Computed values

* clean Mo(110), Zr atom (bonded to 4 N) of intact adsorbed Zr(NEtMe)4, surface coverage 0.65 nm⁻²: r2SCAN ΔSCF on r2SCAN+rVV10 geometries (remark: not checked against measurements; less sure for a transition metal in a compound) core-level Zr 3d5/2 binding-energy shift (relative to Zr bonded to 4 N in gaseous Zr(NEtMe)4, after adding the adsorbate-free surface's work function) -0.49 eV, initial-state part of the Zr 3d5/2 shift (relative to Zr bonded to 4 N in gaseous Zr(NEtMe)4, after adding the adsorbate-free surface's work function) 2.10 eV, final-state (screening) part of the Zr 3d5/2 shift (relative to Zr bonded to 4 N in gaseous Zr(NEtMe)4, after adding the adsorbate-free surface's work function) -2.59 eV
* hydroxylated monoclinic ZrO2(-111), with 4.5 bridging OH per nm², surface Zr atom (bonded to 6 O, and to N of the adsorbate; 1.5 Å below the adsorbate-free surface's top heavy atom; one of 2 alike) beside intact adsorbed Sn(NMe2)4, coverage 0.75 per nm²: HSE06 ΔSCF on r2SCAN+rVV10 geometries (remark: its lab check passed, but had no case like this; a bond of the surface opens; less sure, as electrons probably drifted into a level that the hole pulls down; less sure for a transition metal in a compound) XPS chemical shift of Zr 3d5/2 from the substrate component -0.05 eV
* fluorine-passivated Si(111) surface with one F per outermost Si atom, Zr atom (in Cl3Zr; bonded to 3 Cl, and to 2 F of the surface) of reacted ZrCl4 (split into Cl3FZr (with F from the slab, on F) and Cl (on Si)), surface coverage 0.87 nm⁻²: r2SCAN ΔSCF on r2SCAN+rVV10 geometries (remark: not checked against measurements; an idealized termination; other products may be lower; less sure, as electrons probably drifted into a level that the hole pulls down; less sure for a transition metal in a compound) shift in Zr 3d5/2 core ionisation energy relative to zirconium attached to 4 Cl in ZrCl4 gas -0.58 eV, Zr 3d5/2 final-state shift (screening part only) vs. Zr bonded to 4 Cl in ZrCl4(g) -1.03 eV
* amorphous HfO2 surface with OH at an areal density of 6.7 nm⁻², Zr atom (in Cl3Zr; bonded to 3 Cl, and to 2 O of the surface) of the adsorbed product of the step O-H* + ZrCl4 → O-ZrCl3* + HCl, surface coverage 0.84 nm⁻²: r2SCAN ΔSCF on r2SCAN+rVV10 geometries (remark: not checked against measurements; one small patch, and a learned potential made the glass; the product may have lower forms; less sure for a transition metal in a compound) shift in Zr 3d5/2 core ionisation energy relative to zirconium attached to 4 Cl in ZrCl4 gas -2.92 eV, initial-state contribution to the Zr 3d5/2 core-level shift relative to Zr bonded to 4 Cl in gas-phase ZrCl4 -2.00 eV, Zr 3d5/2 final-state shift (screening part only) vs. Zr bonded to 4 Cl in ZrCl4(g) -0.92 eV